Crystal; Space group; System; Method; First inflection of the S K edge with a whole hole [eV]; First peak of the S K edge with a whole hole [eV]; Cross-section at the first peak of the S K edge with a whole hole [Mb]; Tallest peak of the S K edge with a whole hole [eV]
SrTeS3; Pna21, no. 33; element: S, hole: whole; r²SCAN, with a whole hole; 2469.6; 2470.1; 0.141; 2470.1